Ca2Ag (Pnma) | DFT (PBEsol) | heat of formation -0.2 eV atom⁻¹
monoclinic Sr5N2Se2 (C2/m) | vdW-DF-cx (remark: doubtful: it includes the strain energy of another functional's geometry) | heat of formation -1.5 eV atom⁻¹
trigonal Ca6Pt2Au (P-31m) | r2SCAN meta-GGA | heat of formation -0.7 eV atom⁻¹
SrMoNiP2 (I-4m2) | r2SCAN meta-GGA | heat of formation -0.9 eV atom⁻¹
tetragonal Mg9InGa2 (P4/mmm) | HSE06 hybrid DFT | heat of formation -0.1 eV atom⁻¹
trigonal In2AlAs3 (P-3m1) | MS1 (remark: doubtful: it includes the strain energy of another functional's geometry) | heat of formation -0.1 eV atom⁻¹
rhombohedral In3Ga3PAs5 (R3) | DFT-LDA | heat of formation -0.2 eV atom⁻¹
tetragonal FePd4 (I4/m) | r2SCAN+rVV10 | heat of formation -0.1 eV atom⁻¹
orthorhombic HfTaNb6 (Amm2) | HSE06 hybrid DFT | heat of formation 0.0 eV atom⁻¹
BaVS3 (Cmc21) | DFT (PBEsol) | heat of formation -1.5 eV atom⁻¹
Hf4NbW3C6 (P1) | PET-OMAD-S (machine-learned potential) | heat of formation -0.7 eV atom⁻¹
PtTeSe4 (P-1) | TM (remark: doubtful: it includes the strain energy of another functional's geometry) | heat of formation -0.1 eV atom⁻¹
rutile MgF2 (P42/mnm) | PET-MAD-S 1.6 (machine-learned potential) | heat of formation -3.9 eV atom⁻¹ [lab value: formation enthalpy = -263.5 kcal/mol (single crystal, 298 K)]
orthorhombic TiIr2Al8 (Immm) | HSE06 hybrid DFT | heat of formation -0.7 eV atom⁻¹
Ge2SeTe (Pmc21), sheet, 1 layer | DFT-LDA (remark: doubtful: it includes the strain energy of another functional's geometry) | heat of formation 0.0 eV atom⁻¹
monoclinic In5GaAs2Sb4 (Cm) | DFT (PBEsol) | heat of formation -0.1 eV atom⁻¹
Ni4Cu3Al7 (Amm2) | vdW-DF-cx (remark: doubtful: it includes the strain energy of another functional's geometry) | heat of formation -0.5 eV atom⁻¹
orthorhombic Fe6Co5NiPt2 (Amm2) | r2SCAN meta-GGA | heat of formation -0.1 eV atom⁻¹
orthorhombic La3Ni (Pnma) | r2SCAN meta-GGA | heat of formation -0.2 eV atom⁻¹ [lab value: formation enthalpy = -52.1 kJ/mol, or -0.135 eV/atom]
orthorhombic SrSO2 (Aea2) | SevenNet-0 (machine-learned potential) | heat of formation -1.9 eV atom⁻¹
tetragonal Ti2NbZn (I4/mmm) | r2SCAN meta-GGA | heat of formation -0.1 eV atom⁻¹
hexagonal IrZnIn2 (P63/mmc) | DFT (PBEsol) | heat of formation -0.1 eV atom⁻¹
orthorhombic Sc3RhGaAl2Sn2 (Amm2) | rev-vdW-DF2 (remark: doubtful: it includes the strain energy of another functional's geometry) | heat of formation -0.7 eV atom⁻¹
Pd2AsSe (P21/c) | r2SCAN meta-GGA | heat of formation -0.3 eV atom⁻¹